Computed values

CCSD(T)//PBE0-D3(BJ) predicts that the gas-phase reaction SiMe3(NH2) → SiMe3 + NH2 (remark: not checked against measurements) has a bond dissociation enthalpy at 298 K of 451.4 kJ mol⁻¹. RPBE//r2SCAN+rVV10 predicts that the etch step (*Si)SiH(OH)2 + H2O(g) → *SiH + SiH(OH)3(g) (H2O breaking the last Si-Si back bond) on Si(111) covered by 1 ML H (one per top Si atom) (A = 1.15 nm² per surface cell) (remark: r2SCAN+rVV10 missed its lab check on barriers) has an energy barrier from the adsorbed state of 1.31 eV, an E_TS − E_separated reactants of 1.18 eV and a reverse barrier from the adsorbed products of 2.11 eV. LAK on r2SCAN geometries gives a Ga atom (bonded to 4 O; to 5 O without the defect; 2.11 Å from the defect) at an O vacancy holding one H (charge +1; as H on metal; the missing O was bonded to 3 Ga; nearest metals Ga at 1.7 Å, Ga at 1.9 Å, Ga at 2.1 Å, Ga at 3.3 Å and Ga at 3.4 Å) in amorphous Ga2O3 (remark: such values missed their lab check; a learned potential made the glass) a ⁷¹Ga NMR quadrupolar coupling parameter C_Q of -27.6 MHz. PBE0-D3(BJ) gives the gas-phase reaction NHCl2 → NHCl + Cl (remark: not checked against measurements) a bond dissociation enthalpy at 298 K of 193.9 kJ mol⁻¹ and a reaction entropy ΔS_r (298 K, 1 bar) of 131 J/(mol K). r2SCAN ΔSCF on r2SCAN+rVV10 geometries gives a C atom (in C5H10O2; bonded to 4 C) of reacted tBuCOOH (turned into C6H13O2 (with CH3 from the slab, on Si)) on amorphous SiO2 with 4.1 Si-CH3 per nm² (coverage 0.69 per nm²) (remark: its lab check passed, but had no case like this; one small patch, and a learned potential made the glass; other products may be lower) a C 1s core-level binding energy (CLBE, from the surface's pre-adsorption vacuum level, aligned to one measured peak) of 289.96 eV. transition-state theory on rev-vdW-DF2//r2SCAN+rVV10 predicts that the reaction O-H* + Ru(PhEt)(Et-chd) → O-Ru(PhEt)(Et-chd·H)* (Ru(PhEt)(Et-chd) = (1-ethyl-1,4-cyclohexadiene)(ethylbenzene)ruthenium) on a-Ta2O5 with an OH site density of 4.7 sites/nm² (1.27 nm² surface unit cell, gas-phase pressure of 10 Pa) (remark: this method missed its lab check on sticking probabilities; a lower path may exist; a structure isn't fully relaxed; one patch of a glass that a learned potential made; the path runs on past a lower product; the slab has a lower form; with estimated vibrations) has a log10(k_−1/s⁻¹) for the reverse step at 250 °C of 12.0. harmonic transition-state theory on r2SCAN+rVV10//rev-vdW-DF2 predicts that the reaction ScCl3* + H* → ScCl2* + HCl* on Al/Sc-terminated Al3Sc(111) precovered with 10.3 H per nm² (1.16 nm² cell) (remark: the same calculation in rev-vdW-DF2 missed its lab check on clean surfaces' barriers; the barrier may be far too high, as the path may not begin at the reactant's lowest pose; the layer rearranges into a higher form than its reference, and a lower one may exist; the saddle is mainly another motion than the bond's breaking; may be too fast, as any rise to the separated fragments isn't counted) has a base-10 logarithm of the per-site forward rate constant in s⁻¹ at 200 °C and unit coverages of -13.5, a base-10 logarithm of the per-site forward rate constant in s⁻¹ at 300 °C and unit coverages of -8.5 and a base-10 logarithm of the per-site forward rate constant in s⁻¹ at 400 °C and unit coverages of -4.9. r2SCAN+rVV10 gives a short-circuited RhAl(110)/wurtzite AlN(0001)/RhAl(110) capacitor (8 cation planes thick, CsCl-type RhAl strained to fit the film, abrupt single-domain model, at the interface that the polarization points away from) (remark: not checked against measurements; the electrode is strained by up to 6.4%) a N(film)–Al(electrode) contacts per unit interface area of 7.2 per nm², a shortest contact distance between film N and electrode Al atoms of 1.91 angstrom, an avg. contact length, film N to electrode Al of 1.96 angstrom, a N(film)–Rh(electrode) contacts per unit interface area of 4.8 per nm², a shortest contact distance between film N and electrode Rh atoms of 2.18 angstrom and an avg. contact length, film N to electrode Rh of 2.23 angstrom.